Compound  Symmetry  Case  Theory  Remark  Result
InSb3Zn3  R-3  121Sb Mössbauer parameters  r2SCAN+rVV10  -  chemical isomer shift of antimony with respect to InSb -0.40 mm/s; Mössbauer quadrupole coupling of antimony 1.16 mm/s; Sb-site V_zz -2.65 ×10²¹ V/m²; electric field gradient asymmetry η at the antimony nucleus 0.81
Ba2CuSr2  P4/mmm  -  r2SCAN meta-GGA  -  average volume per atom 50.4 A^3/atom
Ge2InSr6  Immm  -  r2SCAN meta-GGA  -  interstitial electron count per f.u. 0.63
H6IrK4  Im-3m  -  r2SCAN meta-GGA  -  Bader volume averaged over K sites 31.6 Å3; Bader volume averaged over Ir sites 20.6 Å3; Bader volume averaged over H sites 16.3 Å3
GePuRbSe3  P21/m  -  r2SCAN+rVV10  -  net magnetization 0.83 μB per atom
Cs4Pb3F10  I4/mmm  -  r2SCAN meta-GGA  -  first-neighbor distance r(Pb–F) 2.39 Å; first-neighbor distance r(Cs–F) 2.86 Å
Sr2Ru7B8  P42/m  -  r2SCAN meta-GGA  -  Sr-site V_zz 11.2 ×10²¹ V/m²; electric field gradient asymmetry η at the strontium nucleus 0.29; magnitude of C_Q(Sr) 82.4 MHz; highest nuclear quadrupole resonance frequency of strontium 13.6 MHz
Zr6IrPt  I4/mmm  -  r2SCAN meta-GGA  -  Bader partial charge averaged over Zr sites 0.64 e; Bader partial charge averaged over Ir sites -2.00 e; Bader partial charge averaged over Pt sites -1.87 e
CoNb3Se8  Pmm2  -  r2SCAN+rVV10  metallic, and in good metals electrons carry most of the heat  B/G ratio 1.76; longitudinal sound velocity 3.57 km/s; v_t 2.03 km/s; Debye velocity 2.25 km/s; Debye characteristic temperature 242 K; minimum lattice thermal conductivity κ_min 0.55 W/(m K)
Ga2MgSr  Pnma  -  r2SCAN meta-GGA  -  Bader volume averaged over Sr sites 21.1 Å3; Bader volume averaged over Mg sites 9.3 Å3; Bader volume averaged over Ga sites 34.7 Å3
Hf2NbRu5B2  P4/mbm  -  r2SCAN meta-GGA  -  density of states at the Fermi energy 0.29 per eV per atom
Fe5Ge3  Cmcm  -  r2SCAN meta-GGA  -  d(log moment)/d(log volume) 0.94; inverse volume compressibility 140 GPa
FeNa4O6Zn  C2  -  r2SCAN+U  -  Bader volume averaged over Na sites 7.6 Å3; Bader volume averaged over Zn sites 8.8 Å3; Bader volume averaged over Fe sites 6.5 Å3; Bader volume averaged over O sites 13.9 Å3
AlRu2Y2  Immm  -  r2SCAN meta-GGA  -  mean ε2 over 800–2500 nm (interband only, no Drude term) 39
GeHfZr  P-62m  -  r2SCAN meta-GGA  -  first-neighbor distance r(Hf–Ge) 2.67 Å; first-neighbor distance r(Zr–Ge) 2.94 Å
NiO9P2V  Pnma  -  r2SCAN+U shifted to the HSE06 gap  -  calculated energy difference ΔE (absorption onset minus band gap) 0.00 eV; direct absorption onset at α = 10 μm⁻¹ 1.92 eV; direct absorption coefficient at 589 nm 8.4 per μm; ideal solar conversion efficiency of a 0.5 micron thick PV cell without phonon-assisted absorption 31.9 %